Computed values

We ran r2SCAN+SOC on Zr4MnRh3 [P4/mmm] and found that its DOS near EF (about ±0.4 eV) is 0.692 states/eV per atom.

We ran TM on Nb3Te4 [P63/m] and found that its DOS near EF (about ±0.4 eV) is 0.460 states/eV per atom.

We ran HSE06 hybrid DFT on neutral antisite calcium on the bismuth sublattice (Ca_Bi) in Bi3Ca5O12 [P-62m] (40-atom cell) and found that its DOS near EF (about ±0.4 eV) is 0.212 states/eV per atom.

When HfSi4TiW2 [Pm] is calculated with r2SCAN meta-GGA, the DOS near EF (about ±0.4 eV) is 0.391 states/eV per atom.

We ran r2SCAN meta-GGA on lead replacing bismuth (Pb_Bi) (site 2 of 3) in Bi4La2Rh [P-4m2] (1 in 16) and found that its DOS near EF (about ±0.4 eV) is 0.667 states/eV per atom.

We ran OFR2 on NbS4Te2W2 [P1] and found that its DOS near EF (about ±0.4 eV) is 0.423 states/eV per atom.

We ran DFT-LDA on gold replacing platinum (Au_Pt) (6-fold site) in Pt5Pu [F-43m] (1 in 20) (remark: not the ground state) and found that its DOS near EF (about ±0.4 eV) is 1.760 states/eV per atom, its spin polarization around the Fermi energy is 63.75 % and its largest on-site spin moment is 4.398 Bohr magnetons.

We ran HSE06 hybrid DFT on Sc substituting for Nb in Nb2Cr3Fe [R-3m] (1 in 8) and found that its DOS near EF (about ±0.4 eV) is 0.390 states/eV per atom, its spin polarization around the Fermi energy is 21.41 %, its M_tot per cell is 16.28 Bohr magnetons and its largest on-site spin moment is 3.024 Bohr magnetons.

We ran DFT-LDA on zinc replacing aluminum (Zn_Al) in AlFe4Si3 [P4/mmm] (1 in 4) and found that its DOS near EF (about ±0.4 eV) is 0.590 states/eV per atom.

We ran DFT-LDA on Cd substituting for Ag (next to 12 Ag) in PtAg4 [R-3m] (1 in 28) and found that its DOS near EF (about ±0.4 eV) is 0.343 states/eV per atom.

When neutral antisite phosphorus on the iron sublattice (P_Fe) in FePTa4 [P4/mcc] (24-atom cell) is calculated with vdW-DF2, the DOS near EF (about ±0.4 eV) is 0.759 states/eV per atom.

When carbon replacing phosphorus (C_P) (3-fold site) in AlB2N2P [P3m1] (25% C) is calculated with rVV10, the DOS near EF (about ±0.4 eV) is 0.084 states/eV per atom.

When gallium replacing antimony (Ga_Sb) in Bi2SbSr4 [I-42d] (1 in 4) is calculated with HSE06 hybrid DFT, the DOS near EF (about ±0.4 eV) is 0.139 states/eV per atom.

When Al3As4In3N2 [P3m1] is calculated with GGA-PBEsol, the DOS near EF (about ±0.4 eV) is 0.070 states/eV per atom.

We ran optB88-vdW on CN3Nb2Ta6 [P2/m] and found that its DOS near EF (about ±0.4 eV) is 0.411 states/eV per atom.

When BaBiO6Pt [P312] is calculated with HSE03+SOC, the DOS near EF (about ±0.4 eV) is 0.298 states/eV per atom.